First-principles data

| Crystal | Symmetry | System | Method | Remark | Result |
|---|---|---|---|---|---|
| SiMe3Cl adsorbed on GaN(0001), with OH on three in four of the top Ga atoms and H2O on the rest | - | coverage 0.95 per nm², reacted: split into SiC3H10O (with OH from the surface, unbound) and Cl (on Ga), 1 Si-Cl bond opened | rev-vdW-DF2//r²SCAN+rVV10 | not checked against measurements; the slab has an unscreened polarization field; the surface is metastable, as it has a lower form; other products may be lower | ΔE_ads, reactive, from the gas phase (exothermic < 0) -1.21 eV |
| gas-phase reaction Al(iPr-amd)(C2H5)2 → Al(CH3CH(CH3)NC(CH2)NCH(CH3)CH3)(C2H5) + C2H6 | - | iPr-amd: N,N'-diisopropylacetamidinate | r²SCAN+rVV10//PBE0-D3(BJ) | the same calculation in ωB97M-V missed its lab check on main-group barriers | transition-state enthalpy relative to reactants at 298 K, one step 232.9 kJ/mol |
| Ni3Sn | Pmmn, no. 59 | a < b setting | TASK | not checked against measurements | Sharvin conductance per unit area through the (001) plane 0.760 ×10¹⁵ S/m²; Sharvin conductance per unit area through the (100) plane 0.776 ×10¹⁵ S/m²; Sharvin conductance per unit area through the (010) plane 0.675 ×10¹⁵ S/m²; Sharvin conductance per unit area through the (110) plane 0.764 ×10¹⁵ S/m²; Sharvin conductance per unit area through the (101) plane 0.816 ×10¹⁵ S/m²; Sharvin conductance per unit area through the (011) plane 0.703 ×10¹⁵ S/m² |
| gaseous SiFClBr | - | name: bromochlorofluorosilyl radical | binary-encounter-Bethe (BEB) theory on Hartree-Fock orbitals with an ωB97M-V threshold | not checked against measurements | total electron-impact ionization cross section at the peak 10.1 Å²; electron energy at the ionization cross section maximum 72 eV |